A Mg substitutional on In next to a Mg substitutional on In in bixbyite diindium trioxide (charge -1, spin 1/2, on the In site with 6 O at a mean 2.18 Å and the In site with 6 O at a mean 2.19 Å, about C1 symmetry, nucleus: In with 6 O at 2.14 to 2.24 Å, 4.69 Å from the atom with the most spin) was studied in DD-PBE0 on HSE06 geometries (remark: this charge is never the stable one; the isotropic part lacks core polarization), where its isotropic hyperfine coupling constant a_iso for ¹¹⁵In equals -36.3 MHz and its b(¹¹⁵In) (A∥ = a + 2b) equals 2.30 MHz.